{"formula": "monoclinic MnIn2Cr2S6", "sg": "C2/m, #12", "xc": "r2SCAN", "stiffness coefficient c44 [GPa]": 42.3, "stiffness coefficient c55 [GPa]": 48.0, "stiffness coefficient c66 [GPa]": 40.7, "stiffness coefficient c15 [GPa]": -11.5, "stiffness coefficient c25 [GPa]": 11.6, "stiffness coefficient c35 [GPa]": 3.7}
{"formula": "hexagonal TcBr3", "sg": "P6_3/mcm, #193", "xc": "r2SCAN+rVV10", "crystal density [g/cm³]": 5.06}